Calculated properties

## [CuF(OH)(H2O)3] dissolved in water, square pyramidal, doublet
B3LYP-D4/C-PCM with no outer waters results
bond length from Cu to F: 1.891 Å
bond length from Cu to hydroxide: 1.888 Å
shortest bond length from Cu to water: 2.096 Å
longest bond length from Cu to water: 2.348 Å